Simulation summary

| compound | symmetry | system | theory | remark | result |
|---|---|---|---|---|---|
| gas-phase dissociative ionization e⁻ + Ru(allyl)Br(CO)3 → Ru(allyl)Br(CO)2 + CO⁺ + 2 e⁻ | - | - | B2GP-PLYP-D3(BJ)//ωB97X-D3(BJ) | not checked against measurements | 0 K thermochemical threshold energy 15.66 eV |
| a-InGaZnO₄ (low density, 4.75 g/cc) | - | O atom (bonded to 2 In and 1 Ga at 1.88 to 2.20 Å), quenched sample no. 2, free of defects | r2SCAN with semicore states | such values missed their lab check; a learned potential made the glass | ¹⁷O quadrupole coupling constant (C_Q) 5.12 MHz |
| monoclinic ordered Sc₀.₁₂₅Al₀.₈₇₅N | Cm | Be_{Sc}, chemically ordered alloy | r2SCAN with HSE06 band edges + a polaron self-interaction correction | such peaks were too low in GaN; this method missed its lab check on levels | free-to-bound emission peak (radiative electron capture, initial q = 0) 2.77 eV |
| gas-phase ion-pair formation e⁻ + Rh(CO)(CNMe) → Rh(CO)⁺ + CNMe⁻ (as loosely held pieces) + e⁻ | - | CNMe: methyl isocyanide | r2SCAN-D4//ωB97X-D3(BJ) | not checked against measurements | 0 K thermochemical threshold energy 10.02 eV |